When the initial uptake of MoCl5 after the inhibitor p-toluidine (100 Pa; a full layer wherever it stays) on clean Mo(110) vs. amorphous SiO2 with 4.1 OH/nm² (precursor at 10 Pa) is calculated with transition-state theory on r2SCAN+rVV10 (no better than guessing on published processes) (remark: this method missed its lab check on sticking probabilities; first steps on ideal surfaces, not a film's selectivity; one patch of a glass that a learned potential made; the slab has a lower form; this approach missed its lab check on selectivity; uptake on Mo(110) may be too high; uptake on SiO2 may be too low), the orders of magnitude by which uptake on Mo(110) is faster than on SiO2 at 250 °C is 1.0, the orders of magnitude by which uptake on Mo(110) is faster than on SiO2 at 400 °C is 1.8 and the orders of magnitude by which uptake on Mo(110) is faster than on SiO2 at 550 °C is 2.2.